rock-salt SrS in Fm-3m, (110) surface, 12.9 Å film / PBE+D3(BJ) / electron affinity (EA) 1.93 eV